- Ta5Ru (Cmmm): PBEsol+DMFT maximum dynamically screened moment of a d shell in the paramagnetic state 0.000 μB, largest instantaneous d-shell moment m_inst 1.514 μB, QP mass enhancement 1.013
- CsCl-type cobalt monosilicide, +1% [001] uniaxial strain: PBEsol+DMFT maximum dynamically screened moment of a d shell in the paramagnetic state 0.254 μB, largest instantaneous d-shell moment m_inst 1.311 μB, QP mass enhancement 1.438
- NiSbO2 (C222_1): PBEsol+DMFT maximum dynamically screened moment of a d shell in the paramagnetic state 0.921 μB, largest instantaneous d-shell moment m_inst 1.049 μB
- rhombohedral perovskite LaCuO3, -0.5% biaxial strain parallel to (10-10): PBEsol+DMFT maximum dynamically screened moment of a d shell in the paramagnetic state 0.106 μB, largest instantaneous d-shell moment m_inst 0.941 μB, QP mass enhancement 1.316
- Mn2CoNi9 (P-3m1): PBEsol+DMFT maximum dynamically screened moment of a d shell in the paramagnetic state 3.520 μB, largest instantaneous d-shell moment m_inst 3.682 μB
- copper(III) fluoride (P6_322), -2% biaxial strain parallel to (10-10): PBEsol+DMFT maximum dynamically screened moment of a d shell in the paramagnetic state 1.785 μB, largest instantaneous d-shell moment m_inst 1.835 μB
- C49-titanium disilicide, +3% [001] uniaxial strain: PBEsol+DMFT maximum dynamically screened moment of a d shell in the paramagnetic state 0.040 μB, largest instantaneous d-shell moment m_inst 1.634 μB, QP mass enhancement 1.098
- TiTa7 (P4/mmm): PBEsol+DMFT maximum dynamically screened moment of a d shell in the paramagnetic state 0.289 μB, largest instantaneous d-shell moment m_inst 1.631 μB, QP mass enhancement 1.054